Calculated properties

the gas-phase dissociation AlHMe2 → AlMe2 + H | ωB97M-V//ωB97X-D3(BJ) (remark: not checked against measurements) | dissociation energy at 0 K 3.69 eV
Pt(C<sub>2</sub>H<sub>4</sub>)(CO)<sub>2</sub> + CO dissociation channel of the isolated Pt(C<sub>2</sub>H<sub>4</sub>)(CO)<sub>3</sub> molecule | B2GP-PLYP-D3(BJ)//ωB97X-D3(BJ) (remark: not checked against measurements) | dissociation energy at 0 K 0.29 eV
gas-phase dissociation SeMe(NCO) → Se(NCO) + CH3 | PBE0-D3(BJ)//ωB97X-D3(BJ) (remark: not checked against measurements) | dissociation energy at 0 K 2.57 eV
MoClBr<sub>4</sub> → MoClBr<sub>3</sub> + Br (gas phase) | CCSD(T)//ωB97X-D3(BJ) (remark: not checked against measurements; some of this molecule's thresholds have a large triples correction) | dissociation energy at 0 K 1.25 eV
gas-phase dissociation SnMe3(NC4H8) → SnMe3 + NC4H8, ligand: pyrrolidino | B2GP-PLYP-D3(BJ)//ωB97X-D3(BJ) (remark: not checked against measurements) | dissociation energy at 0 K 2.76 eV
SbCl<sub>2</sub>I → SbClI + Cl (gas phase) | r2SCAN-D4//ωB97X-D3(BJ) (remark: not checked against measurements) | dissociation energy at 0 K 3.29 eV
gas-phase dissociation SnMe(NH2)2 → Sn(NH2)2 + CH3 | r2SCAN-D4//ωB97X-D3(BJ) (remark: not checked against measurements) | dissociation energy at 0 K 0.82 eV
TaHF<sub>4</sub> → TaF<sub>4</sub> + H (gas phase) | CCSD(T)//ωB97X-D3(BJ) (remark: not checked against measurements) | dissociation energy at 0 K 2.93 eV
gas-phase dissociation WO(OMe) → WO + OCH3 | B2GP-PLYP-D3(BJ)//ωB97X-D3(BJ) (remark: not checked against measurements; a ground state's spin is unsure) | dissociation energy at 0 K 4.44 eV
MoOI<sub>2</sub> → MoOI + I (gas phase) | r2SCAN-D4//ωB97X-D3(BJ) (remark: not checked against measurements) | dissociation energy at 0 K 3.17 eV
gas-phase dissociation Ge(O)Me → GeMe + O | ωB97M-V//ωB97X-D3(BJ) (remark: not checked against measurements) | dissociation energy at 0 K 4.53 eV
the gas-phase dissociation IrO2I2 → IrOI2 + O | ωB97M-V//ωB97X-D3(BJ) (remark: not checked against measurements) | dissociation energy at 0 K 3.23 eV
gas-phase dissociation InMe3(SMe2) → InMe3 + Me2S | r2SCAN-D4//ωB97X-D3(BJ) (remark: not checked against measurements) | dissociation energy at 0 K 0.58 eV
BCl + AsH<sub>3</sub> dissociation channel of the isolated BCl(AsH<sub>3</sub>) molecule | B2GP-PLYP-D3(BJ)//ωB97X-D3(BJ) (remark: not checked against measurements; the neutral has a lower form) | dissociation energy at 0 K 0.05 eV
gas-phase dissociation ZnEt(nBu) → Zn(nBu) + C2H5 | ωB97M-V//ωB97X-D3(BJ) (remark: not checked against measurements) | dissociation energy at 0 K 2.86 eV
BFBr<sub>2</sub> → BBr<sub>2</sub> + F (gas phase) | CCSD(T)//ωB97X-D3(BJ) (remark: not checked against measurements) | dissociation energy at 0 K 7.00 eV
the gas-phase dissociation MoCp2Cl2 → MoCpCl2 + Cp | B2GP-PLYP-D3(BJ)//ωB97X-D3(BJ) (remark: not checked against measurements) | dissociation energy at 0 K 3.13 eV
gas-phase dissociation ZnCl(hfac) → ZnCl + hfac, hfac: hexafluoroacetylacetonato | PBE0-D3(BJ)//ωB97X-D3(BJ) (remark: not checked against measurements) | dissociation energy at 0 K 4.16 eV
gas-phase dissociation Me2SO → CH3SO + CH3, parent molecule: dimethyl sulfoxide | CCSD(T)//ωB97X-D3(BJ) (remark: not checked against measurements) | dissociation energy at 0 K 2.25 eV
the gas-phase dissociation LaI2(OH) → LaI2 + OH | r2SCAN-D4//ωB97X-D3(BJ) (remark: not checked against measurements) | dissociation energy at 0 K 5.39 eV
gas-phase dissociation LaCl2(NHMe) → LaCl(NHMe) + Cl | PBE0-D3(BJ)//ωB97X-D3(BJ) (remark: not checked against measurements) | dissociation energy at 0 K 5.34 eV
GaHCl<sub>2</sub> → GaCl<sub>2</sub> + H (gas phase) | r2SCAN-D4//ωB97X-D3(BJ) (remark: not checked against measurements) | dissociation energy at 0 K 3.17 eV
SnH<sub>2</sub>(NH<sub>2</sub>)<sub>2</sub> → SnH(NH<sub>2</sub>)<sub>2</sub> + H (gas phase) | PBE0-D3(BJ)//ωB97X-D3(BJ) (remark: not checked against measurements) | dissociation energy at 0 K 2.89 eV
gas-phase dissociation Ir(acac)(chd) → Ir(acac) + chd, acac: acetylacetonato, chd: 1,3-cyclohexadiene | B2GP-PLYP-D3(BJ)//ωB97X-D3(BJ) (remark: not checked against measurements) | dissociation energy at 0 K 4.61 eV
GeCl<sub>3</sub> + NiPr<sub>2</sub> dissociation channel of the isolated GeCl<sub>3</sub>(NiPr<sub>2</sub>) molecule | B2GP-PLYP-D3(BJ)//ωB97X-D3(BJ) (remark: not checked against measurements) | dissociation energy at 0 K 3.14 eV
the gas-phase dissociation SiF3(OSiMe3) → SiF2(OSiMe3) + F | B2GP-PLYP-D3(BJ)//ωB97X-D3(BJ) (remark: not checked against measurements) | dissociation energy at 0 K 6.99 eV
Sb + CF<sub>3</sub> dissociation channel of the isolated Sb(CF<sub>3</sub>) molecule | B2GP-PLYP-D3(BJ)//ωB97X-D3(BJ) (remark: not checked against measurements) | dissociation energy at 0 K 1.98 eV
gas-phase dissociation SeMe(SMe) → Se(SMe) + CH3 | B2GP-PLYP-D3(BJ)//ωB97X-D3(BJ) (remark: not checked against measurements) | dissociation energy at 0 K 2.21 eV
La(NH<sub>2</sub>)<sub>2</sub> + NH<sub>2</sub> dissociation channel of the isolated La(NH<sub>2</sub>)<sub>3</sub> molecule | B2GP-PLYP-D3(BJ)//ωB97X-D3(BJ) (remark: not checked against measurements) | dissociation energy at 0 K 3.98 eV
gas-phase dissociation WF5(OEt) → WF5 + OEt | PBE0-D3(BJ)//ωB97X-D3(BJ) (remark: not checked against measurements; a structure keeps a stray imaginary mode) | dissociation energy at 0 K 3.79 eV
Fe(OH) + OH dissociation channel of the isolated Fe(OH)<sub>2</sub> molecule | B2GP-PLYP-D3(BJ)//ωB97X-D3(BJ) (remark: not checked against measurements; a ground state's spin is unsure) | dissociation energy at 0 K 4.56 eV
ZnHI → ZnH + I (gas phase) | ωB97M-V//ωB97X-D3(BJ) (remark: not checked against measurements) | dissociation energy at 0 K 3.36 eV